{"formula": "SiC", "sg": "Imm2", "case": "-0.8% biaxial strain in the (100) plane", "xc": "GW (G₀W₀@r2SCAN)", "calculated E_g^dir [eV]": 2.518, "experiment": "unstrained SiC (cubic, F-43m): smallest direct gap 6.0 eV (300 K)"}